Sb<sub>2</sub>FeAlO<sub>6</sub> (C2/m) by SevenNet-0 (machine-learned potential) → wavenumber of the lowest-lying optical phonon at the Brillouin zone centre (negative if imaginary) -319.8 1/cm
Mg<sub>3</sub>H<sub>4</sub>O<sub>5</sub> (P-3m1) by r²SCAN+D3(BJ) → mean atomic volume 8.0 Å³/atom
HfZrSe<sub>4</sub> (C2/m), biaxially strained by +1% in the (100) plane by PET-OMat-S+D3(BJ) (machine-learned potential) → wavenumber of the lowest-lying optical phonon at the Brillouin zone centre (negative if imaginary) 61.35 1/cm
InBPAs (P3m1), (10-10) biaxial strain, ε<sub>∥</sub> = +1.6%, ε<sub>⊥</sub> = 0 by DFT-PBEsol → computed bandgap energy 0.00 eV
SrCaSn2O6 (Fm-3m) by DFT-HSE06 → computed direct band gap 3.392 eV
Cd3ZnSe4 (Pm) by DFT-PBEsol → formation energy per atom -0.57 eV atom⁻¹
SrZn2N2 (P-3m1) by DFT-r2SCAN → electron effective mass m* 0.13 m_0
GeSiCSn (Cm), biaxially strained by +1.5% in the (100) plane by DFT-r2SCAN → density of states within about 0.2 eV of the Fermi energy 0.276 states/eV per atom